First-principles data

Within LAK on r2SCAN geometries, a Ga atom (with a share of the trapped electrons; neighbours O at 1.84, 1.84 and 1.99 Å; nearest metal In at 2.54 Å; 4.52 Å from the defect) at interstitial H (charge -1; as a hydroxyl; nearest metals Ga at 2.5 Å, In at 2.7 Å, Ga at 3.1 Å, In at 3.2 Å and Ga at 3.2 Å) in non-crystalline In-Ga oxide of metal composition In:Ga = 1:2 (remark: such values missed their lab check; a learned potential made the glass; the structure isn't a minimum in HSE06; metals trap two of the electrons, and in HSE06 such forms are almost never as stable as charge +1; includes a lasting rearrangement of the glass) is found to have a C_Q (e²qQ/h) of ⁷¹Ga of 30.5 MHz and an EFG asymmetry parameter η of 0.84.